1. monoclinic HfO2, sulfur-copper pair (S_O–Cu_i): r²SCAN (remark: S_O–Cu_i(+7) may not be converged; S_O–Cu_i(+6) may not be converged; the host may rearrange around S_O–Cu_i(+7); a level of S_O–Cu_i may be missing) transition level above valence band (+7/+6) -0.09 eV
2. wurtzite-derived Mg2N3Sb (Cmc21), antisite antimony on the nitrogen sublattice (Sb_N), site 8b, x/a = 0.16, y/b = 0.17, z/c = 0.39: DD-RSH-CAM (remark: further charges may be stable) transition level above valence band (+4/+3) 0.74 eV, transition level below conduction band (+4/+3) 2.59 eV, transition level above valence band (+3/+2) 0.84 eV, transition level below conduction band (+3/+2) 2.49 eV, transition level above valence band (+2/+1) 1.66 eV, transition level below conduction band (+2/+1) 1.67 eV
3. monoclinic AsInS (P21/m), (001) facet, S termination above In: r2SCAN+rVV10 work function 5.17 eV
4. tetragonal CdMgO4Zn2 (I-42m), (102) facet, O termination above MgCdZn2O2, from the bulk band edges: HSE electron affinity 4.20 eV
5. rhombohedral FeGa (R-3m), (10-11) facet, 2 Ga termination above FeGa2 and, on the other side, Fe termination above Fe2Ga: r²SCAN mean surface energy 1.49 J/m², mean tensile surface stress averaged over directions 2.3 N/m
6. Ag2InGaO4 (P-3m1), (01-11) surface, ending in half a plane of Ga over O: r²SCAN tensile surface stress averaged over directions -0.2 N/m
7. triclinic C9H9ClCuN5 (P-1), (100) facet, H (out of CNH) termination above C (out of CH), 2 H (out of C2H3), C2H (out of C2H3), H (out of CH), C, CN (out of CNH) and N: r2SCAN+rVV10 outer atoms move out from slab middle (H) -0.41 Å
8. SrRu1.5Sb0.5O6 (P-31m), randomly substituted solid solution: r²SCAN mean sizes of spin moments in atomic spheres (Ru) 1.44 μB
9. RbVO(P2O7) (P21/c), Ti on V's site, in the growth that favours it most: r2SCAN with HSE06 band edges formation energy with Fermi level at valence band top (charge +1) 1.09 eV, formation energy with Fermi level at valence band top (charge 0) 2.14 eV, formation energy with Fermi level at valence band top (charge -1) 3.77 eV
10. stannite-type Cu2GeSe4Zn, lithium substituting for zinc (Li_Zn): r2SCAN with HSE06 band edges transition level above valence band (0/-1) 0.04 eV, transition level below conduction band (0/-1) 0.76 eV
11. tetragonal B2Ti3 (P4/mbm), (100) facet, Ti termination above B: r²SCAN outer atoms move out from slab middle (Ti) -0.13 Å
12. NaCl-type SYb, (100) facet, SYb termination above SYb: r²SCAN surface energy 0.66 J/m²